First-principles data

According to r2SCAN+rVV10, a free-standing (001) slab of monoclinic (P21/c) HfO2 with 6 cation layers (1 substitutional (NH)_O per 26 Å² of each surface) (remark: not checked against measurements) has a mean bond length in cation layer 1 (counted from the surface, mean of both faces) of 2.074 Å, a mean bond length in cation layer 2 (counted from the surface, mean of both faces) of 2.118 Å and a mean bond length in cation layer 3 (counted from the surface, mean of both faces) of 2.122 Å. According to r2SCAN+rVV10, a free-standing (001) slab of monoclinic (P21/c) Hf0.5Zr0.5O2 with 8 cation layers (alternating planes of hafnium and zirconium, uptake of 2 H2O per 27 Å² cell on each face) (remark: not checked against measurements; sensitive to the arrangement of H) has a mean bond length in cation layer 1 (counted from the face with the higher vacuum level) of 2.140 Å, a mean bond length in cation layer 2 (counted from the face with the higher vacuum level) of 2.132 Å, a mean bond length in cation layer 3 (counted from the face with the higher vacuum level) of 2.134 Å, a mean bond length in cation layer 4 (counted from the face with the higher vacuum level) of 2.133 Å, a mean bond length in cation layer 5 (counted from the face with the higher vacuum level) of 2.133 Å and a mean bond length in cation layer 6 (counted from the face with the higher vacuum level) of 2.133 Å. According to r2SCAN+rVV10, a polar o-phase (Pca21) ZrO2 (010) film with 8 layers of metal ions and vacuum on both sides (polar along c, each face carrying 2 × 2 F in place of 2 O per 27 Å²) (remark: not checked against measurements) has a mean bond length in cation layer 1 (counted from the surface, mean of both faces) of 2.110 Å, a mean bond length in cation layer 2 (counted from the surface, mean of both faces) of 2.143 Å, a mean bond length in cation layer 3 (counted from the surface, mean of both faces) of 2.142 Å and a mean bond length in cation layer 4 (counted from the surface, mean of both faces) of 2.144 Å.